Calculated properties

At the r2SCAN with HSE06 band edges level, the Pt3Si–Ge(110) interface shows a barrier height ΦBn of 0.624 eV and a barrier height ΦBp of 0.0287 eV.
At the r²SCAN level, Ti3ZnN (space group Cmcm) shows a shear modulus μ of 106 GPa and a Young modulus of 262 GPa.